DFT results

diamond cubic silicon, substitutional nickel (NiSi); r2SCAN with HSE06 band edges (remark: this method missed its lab check on levels); zero-phonon transition energy for hole capture by the q = -1 defect: 0.73 eV
3R-indium monoselenide, interstitial hydrogen (H_i); r2SCAN+rVV10 with HSE06 band edges (remark: a lower state may be missing); zero-phonon line energy E_ZPL for capture of an electron by the defect with charge 0: 0.80 eV
indium gallium zinc oxide [R3m], chromium on the gallium site (CrGa); DD-RSH-CAM (remark: this method missed its lab check on levels); zero-phonon line energy E_ZPL for capture of an electron by the defect with charge +1: 2.56 eV; dFC (electron capture, initial charge state +1): 1.55 eV; average vibrational quantum for electron capture by a centre of charge +1: 88 meV; lower limit of the Huang-Rhys parameter for electron capture at q = +1: 17.7; classical electron capture barrier for charge state +1: 0.17 eV; Eem (radiative e⁻ capture, initial charge +1): 1.01 eV
4H-SiC [P63mc], Li on Si's site, on the 2a site with 4 C neighbours at a mean 1.88 Å; DD-RSH-CAM (remark: a charge may not be stable); zero-phonon transition energy for hole capture by the q = -2 defect: 1.67 eV; relaxation energy for hole capture in charge state -2: 0.37 eV; mean energy of the phonons coupled to hole capture by a centre of charge -2: 77 meV; lower-bound Huang-Rhys factor for capture of a hole by the defect with charge -2: 4.8; ΔEb (classical, nonradiative hole capture, q = -2): 1.15 eV; luminescence band maximum for radiative capture of a hole by the defect with charge -2: 1.30 eV
HfZrO4 [Cmmm], Y on Zr's site; DD-RSH-CAM (remark: a lower state may be missing; this method missed its lab check on levels); zero-phonon line energy E_ZPL for capture of an electron by the defect with charge 0: 5.15 eV; dFC (electron capture, initial charge state 0): 1.61 eV; average vibrational quantum for electron capture by a centre of charge 0: 48 meV; lower limit of the Huang-Rhys parameter for electron capture at q = 0: 33.2; classical electron capture barrier for charge state 0: 1.95 eV; Eem (radiative e⁻ capture, initial charge 0): 3.54 eV
diamond-cubic germanium [Fd-3m], interstitial tungsten (W_i); r2SCAN with HSE06 band edges (remark: an unsure finite-size correction; a lower state may be missing; this method missed its lab check on levels); zero-phonon transition energy for hole capture by the q = 0 defect: 0.45 eV; relaxation energy for hole capture in charge state 0: 0.43 eV; mean energy of the phonons coupled to hole capture by a centre of charge 0: 14 meV; lower-bound Huang-Rhys factor for capture of a hole by the defect with charge 0: 31.1; ΔEb (classical, nonradiative hole capture, q = 0): 0.00 eV
HfO2 [Pca21], Si on Hf's site; r2SCAN with HSE06 band edges; zero-phonon transition energy for hole capture by the q = -1 defect: 4.76 eV; relaxation energy for hole capture in charge state -1: 2.06 eV; mean energy of the phonons coupled to hole capture by a centre of charge -1: 49 meV; lower-bound Huang-Rhys factor for capture of a hole by the defect with charge -1: 41.9; ΔEb (classical, nonradiative hole capture, q = -1): 0.89 eV; luminescence band width at 300 K for capture of a hole by the defect with charge -1: 0.87 eV
hexagonal lanthanum oxide [P-3m1], vanadium on the lanthanum site; hybrid DFT (HSE06) (remark: this method missed its lab check on levels); zero-phonon line energy E_ZPL for capture of an electron by the defect with charge +2: 2.81 eV; dFC (electron capture, initial charge state +2): 1.41 eV; average vibrational quantum for electron capture by a centre of charge +2: 86 meV; lower limit of the Huang-Rhys parameter for electron capture at q = +2: 16.4; classical electron capture barrier for charge state +2: 0.35 eV; Eem (radiative e⁻ capture, initial charge +2): 1.40 eV
zinc-blende GeSi, hydrogen on the germanium site (HGe); hybrid DFT (HSE06); zero-phonon line energy E_ZPL for capture of an electron by the defect with charge 0: 0.70 eV; dFC (electron capture, initial charge state 0): 0.34 eV; average vibrational quantum for electron capture by a centre of charge 0: 27 meV; lower limit of the Huang-Rhys parameter for electron capture at q = 0: 12.7; classical electron capture barrier for charge state 0: 0.09 eV; Eem (radiative e⁻ capture, initial charge 0): 0.36 eV
ferroelectric orthorhombic zirconia, barium on the zirconium site (BaZr); r2SCAN with HSE06 band edges + a polaron self-interaction correction; zero-phonon line energy E_ZPL for capture of an electron by the defect with charge -1: 4.01 eV; dFC (electron capture, initial charge state -1): 1.20 eV; average vibrational quantum for electron capture by a centre of charge -1: 68 meV; lower limit of the Huang-Rhys parameter for electron capture at q = -1: 17.6; classical electron capture barrier for charge state -1: 1.63 eV; emission bandwidth at 300 K for electron capture by a center of charge -1: 0.73 eV
ZB indium phosphide, chromium on the indium site (CrIn); hybrid DFT (HSE06) (remark: this method missed its lab check on levels); zero-phonon transition energy for hole capture by the q = -1 defect: 0.79 eV; relaxation energy for hole capture in charge state -1: 0.17 eV; mean energy of the phonons coupled to hole capture by a centre of charge -1: 25 meV; lower-bound Huang-Rhys factor for capture of a hole by the defect with charge -1: 6.5; ΔEb (classical, nonradiative hole capture, q = -1): 0.59 eV; luminescence band maximum for radiative capture of a hole by the defect with charge -1: 0.63 eV
cubic zinc selenide, interstitial titanium (Ti_i); hybrid DFT (HSE06) (remark: a lower state may be missing; this method missed its lab check on levels); zero-phonon transition energy for hole capture by the q = +1 defect: 1.58 eV; relaxation energy for hole capture in charge state +1: 0.26 eV; mean energy of the phonons coupled to hole capture by a centre of charge +1: 25 meV; lower-bound Huang-Rhys factor for capture of a hole by the defect with charge +1: 10.4; ΔEb (classical, nonradiative hole capture, q = +1): 1.64 eV; luminescence band maximum for radiative capture of a hole by the defect with charge +1: 1.32 eV
cubic Y2O3 [Ia-3], Mg on Y's site, on the 24d site with 6 O neighbours at a mean 2.28 Å; r2SCAN with HSE06 band edges + a polaron self-interaction correction (remark: a charge may not be stable; this method missed its lab check on levels); zero-phonon line energy E_ZPL for capture of an electron by the defect with charge 0: 4.32 eV; dFC (electron capture, initial charge state 0): 1.11 eV; average vibrational quantum for electron capture by a centre of charge 0: 49 meV; lower limit of the Huang-Rhys parameter for electron capture at q = 0: 22.5; classical electron capture barrier for charge state 0: 2.33 eV; emission bandwidth at 300 K for electron capture by a center of charge 0: 0.64 eV
indium aluminum arsenide (In3AlAs4) [P-43m], copper on the aluminum site (CuAl), ordered phase of the alloy; hybrid DFT (HSE06) (remark: may be too deep; this method missed its lab check on levels); zero-phonon transition energy for hole capture by the q = -2 defect: 0.64 eV; relaxation energy for hole capture in charge state -2: 0.12 eV; mean energy of the phonons coupled to hole capture by a centre of charge -2: 17 meV; lower-bound Huang-Rhys factor for capture of a hole by the defect with charge -2: 6.9; ΔEb (classical, nonradiative hole capture, q = -2): 0.59 eV; luminescence band maximum for radiative capture of a hole by the defect with charge -2: 0.52 eV
wurtzite cadmium sulfide, antimony on the sulfur site (SbS); DD-RSH-CAM (remark: this method missed its lab check on levels); zero-phonon line energy E_ZPL for capture of an electron by the defect with charge 0: 1.15 eV; dFC (electron capture, initial charge state 0): 0.51 eV; average vibrational quantum for electron capture by a centre of charge 0: 22 meV; lower limit of the Huang-Rhys parameter for electron capture at q = 0: 23.5; classical electron capture barrier for charge state 0: 0.20 eV; Eem (radiative e⁻ capture, initial charge 0): 0.64 eV
zinc-blende aluminum arsenide [F-43m], antimony on the aluminum site (SbAl); hybrid DFT (HSE06); zero-phonon line energy E_ZPL for capture of an electron by the defect with charge +2: 1.13 eV; dFC (electron capture, initial charge state +2): 0.27 eV; average vibrational quantum for electron capture by a centre of charge +2: 32 meV; lower limit of the Huang-Rhys parameter for electron capture at q = +2: 8.4; classical electron capture barrier for charge state +2: 0.70 eV; Eem (radiative e⁻ capture, initial charge +2): 0.86 eV
PZT 50/50 [R3m], arsenic on the lead site (AsPb), Wyckoff 3a site, 9-fold coordinated by O, mean neighbour distance 2.77 Å; DD-RSH-CAM (remark: this method missed its lab check on levels); zero-phonon transition energy for hole capture by the q = 0 defect: 3.24 eV; relaxation energy for hole capture in charge state 0: 0.84 eV; mean energy of the phonons coupled to hole capture by a centre of charge 0: 81 meV; lower-bound Huang-Rhys factor for capture of a hole by the defect with charge 0: 10.3; ΔEb (classical, nonradiative hole capture, q = 0): 1.73 eV; luminescence band maximum for radiative capture of a hole by the defect with charge 0: 2.40 eV
scandium aluminum nitride (ScAl7N8) [Cm], indium on the aluminum site (InAl), ordered compound, not a random alloy, Wyckoff site 2a, 4 × N at d_avg = 1.91 Å; hybrid DFT (HSE06) (remark: a charge may not be stable); zero-phonon transition energy for hole capture by the q = -1 defect: 5.17 eV; relaxation energy for hole capture in charge state -1: 0.99 eV; mean energy of the phonons coupled to hole capture by a centre of charge -1: 65 meV; lower-bound Huang-Rhys factor for capture of a hole by the defect with charge -1: 15.2; ΔEb (classical, nonradiative hole capture, q = -1): 4.41 eV; luminescence band maximum for radiative capture of a hole by the defect with charge -1: 4.18 eV
GeSi3 [P-4m2], strontium on the silicon site (SrSi), ordered alloy, Wyckoff position 2g with 2 Si and 2 Ge neighbors at an average distance of 2.38 Å; DD-RSH-CAM (remark: may be too deep; a charge may not be stable; this method missed its lab check on levels); zero-phonon transition energy for hole capture by the q = -1 defect: 0.63 eV; relaxation energy for hole capture in charge state -1: 0.05 eV; luminescence band maximum for radiative capture of a hole by the defect with charge -1: 0.58 eV; luminescence band width at 300 K for capture of a hole by the defect with charge -1: 0.12 eV
molybdenite (molybdenum disulfide) [P6_3/mmc], rhodium on the molybdenum site (RhMo); hybrid DFT (HSE06); zero-phonon line energy E_ZPL for capture of an electron by the defect with charge 0: 0.77 eV; dFC (electron capture, initial charge state 0): 0.14 eV; average vibrational quantum for electron capture by a centre of charge 0: 23 meV; lower limit of the Huang-Rhys parameter for electron capture at q = 0: 5.8; classical electron capture barrier for charge state 0: 0.75 eV; Eem (radiative e⁻ capture, initial charge 0): 0.64 eV
alpha-quartz germanium dioxide, chromium on the germanium site (CrGe); hybrid DFT (HSE06) (remark: this method missed its lab check on levels); zero-phonon line energy E_ZPL for capture of an electron by the defect with charge +1: 3.74 eV; dFC (electron capture, initial charge state +1): 1.07 eV; average vibrational quantum for electron capture by a centre of charge +1: 108 meV; lower limit of the Huang-Rhys parameter for electron capture at q = +1: 9.9; classical electron capture barrier for charge state +1: 1.66 eV; Eem (radiative e⁻ capture, initial charge +1): 2.67 eV
zinc-blende GaP [F-43m], interstitial Ru; hybrid DFT (HSE06) (remark: a lower state may be missing; this method missed its lab check on levels); zero-phonon line energy E_ZPL for capture of an electron by the defect with charge +1: 1.31 eV; dFC (electron capture, initial charge state +1): 0.21 eV; average vibrational quantum for electron capture by a centre of charge +1: 28 meV; lower limit of the Huang-Rhys parameter for electron capture at q = +1: 7.4; classical electron capture barrier for charge state +1: 1.48 eV; Eem (radiative e⁻ capture, initial charge +1): 1.10 eV
Si2ON2 [Cmc21], interstitial Pd; hybrid DFT (HSE06) (remark: a lower state may be missing; this method missed its lab check on levels); zero-phonon line energy E_ZPL for capture of an electron by the defect with charge +1: 4.09 eV; dFC (electron capture, initial charge state +1): 1.16 eV; average vibrational quantum for electron capture by a centre of charge +1: 68 meV; classical electron capture barrier for charge state +1: 1.86 eV; Eem (radiative e⁻ capture, initial charge +1): 2.93 eV; emission bandwidth at 300 K for electron capture by a center of charge +1: 0.71 eV
cubic boron nitride, interstitial sodium (Na_i); hybrid DFT (HSE06) (remark: the carriers may be the host's own; a lower state may be missing; this method missed its lab check on levels); zero-phonon transition energy for hole capture by the q = 0 defect: 4.76 eV; relaxation energy for hole capture in charge state 0: 1.62 eV; mean energy of the phonons coupled to hole capture by a centre of charge 0: 82 meV; lower-bound Huang-Rhys factor for capture of a hole by the defect with charge 0: 19.8; ΔEb (classical, nonradiative hole capture, q = 0): 1.51 eV; luminescence band maximum for radiative capture of a hole by the defect with charge 0: 3.13 eV
carbon [Fd-3m], substitutional bismuth (BiC); DD-RSH-CAM (remark: not converged with the cell's size; this method missed its lab check on levels); zero-phonon transition energy for hole capture by the q = 0 defect: 4.74 eV; relaxation energy for hole capture in charge state 0: 0.31 eV; mean energy of the phonons coupled to hole capture by a centre of charge 0: 132 meV; lower-bound Huang-Rhys factor for capture of a hole by the defect with charge 0: 2.4; ΔEb (classical, nonradiative hole capture, q = 0): 15.63 eV; luminescence band maximum for radiative capture of a hole by the defect with charge 0: 4.43 eV
B-tantalum pentoxide, vanadium on the tantalum site; DD-RSH-CAM (remark: this method missed its lab check on levels); zero-phonon transition energy for hole capture by the q = -2 defect: 3.34 eV; relaxation energy for hole capture in charge state -2: 1.38 eV; mean energy of the phonons coupled to hole capture by a centre of charge -2: 86 meV; lower-bound Huang-Rhys factor for capture of a hole by the defect with charge -2: 15.9; ΔEb (classical, nonradiative hole capture, q = -2): 0.70 eV; luminescence band maximum for radiative capture of a hole by the defect with charge -2: 1.96 eV
trigonal tellurium [P3_121], interstitial tantalum (Ta_i); r2SCAN+rVV10 with HSE06 band edges (remark: an unsure finite-size correction; a lower state may be missing; a charge may not be stable; this method missed its lab check on levels); zero-phonon transition energy for hole capture by the q = +1 defect: 0.40 eV; relaxation energy for hole capture in charge state +1: 0.11 eV; mean energy of the phonons coupled to hole capture by a centre of charge +1: 12 meV; lower-bound Huang-Rhys factor for capture of a hole by the defect with charge +1: 9.2; ΔEb (classical, nonradiative hole capture, q = +1): 0.20 eV; luminescence band width at 300 K for capture of a hole by the defect with charge +1: 0.18 eV
zinc-blende GaSb [F-43m], C on Ga's site; hybrid DFT (HSE06) (remark: an unsure finite-size correction; a lower state may be missing; this method missed its lab check on levels); zero-phonon transition energy for hole capture by the q = 0 defect: 0.48 eV; relaxation energy for hole capture in charge state 0: 0.11 eV; mean energy of the phonons coupled to hole capture by a centre of charge 0: 22 meV; lower-bound Huang-Rhys factor for capture of a hole by the defect with charge 0: 5.0; ΔEb (classical, nonradiative hole capture, q = 0): 0.33 eV; luminescence band maximum for radiative capture of a hole by the defect with charge 0: 0.37 eV
indium aluminum nitride (InAl7N8) [Cm], carbon on the nitrogen site (CN), ordered compound, not a random alloy, Wyckoff site 2a, 4 × Al at d_avg = 1.92 Å; hybrid DFT (HSE06) (remark: not checked against measurements); zero-phonon line energy E_ZPL for capture of an electron by the defect with charge 0: 2.99 eV; dFC (electron capture, initial charge state 0): 0.74 eV; average vibrational quantum for electron capture by a centre of charge 0: 75 meV; lower limit of the Huang-Rhys parameter for electron capture at q = 0: 9.8; classical electron capture barrier for charge state 0: 1.71 eV; Eem (radiative e⁻ capture, initial charge 0): 2.25 eV
quartz (silica) [P3_221], interstitial magnesium (Mg_i); r2SCAN with HSE06 band edges (remark: a lower state may be missing); zero-phonon transition energy for hole capture by the q = 0 defect: 5.16 eV; relaxation energy for hole capture in charge state 0: 2.76 eV; mean energy of the phonons coupled to hole capture by a centre of charge 0: 61 meV; ΔEb (classical, nonradiative hole capture, q = 0): 0.52 eV; luminescence band width at 300 K for capture of a hole by the defect with charge 0: 1.06 eV
tungstenite (tungsten disulfide) [P6_3/mmc], magnesium on the tungsten site (MgW); r2SCAN+rVV10 with HSE06 band edges; zero-phonon transition energy for hole capture by the q = -2 defect: 0.95 eV; relaxation energy for hole capture in charge state -2: 0.04 eV; luminescence band width at 300 K for capture of a hole by the defect with charge -2: 0.11 eV
hafnon (hafnium silicate), zirconium on the hafnium site (ZrHf); r2SCAN with HSE06 band edges (remark: may be too deep); zero-phonon transition energy for hole capture by the q = -1 defect: 6.50 eV; relaxation energy for hole capture in charge state -1: 0.70 eV; mean energy of the phonons coupled to hole capture by a centre of charge -1: 92 meV; lower-bound Huang-Rhys factor for capture of a hole by the defect with charge -1: 7.6; ΔEb (classical, nonradiative hole capture, q = -1): 12.05 eV; luminescence band width at 300 K for capture of a hole by the defect with charge -1: 0.62 eV